{"compound": "V_O + 2 H near the amorphous SiO2/amorphous InGaZnO4 interface, model 2", "system": "1.7 Å into the amorphous SiO2 from interface 1", "method": "HISS", "remark": "one site in one model; not checked against measurements", "binding energy (positive if bound) relative to 2 free H atoms (charge 0 before and after) [eV]": 6.58, "binding energy (positive if bound) relative to 2 free H atoms (Fermi level at the CBM of amorphous InGaZnO4) [eV]": 6.58}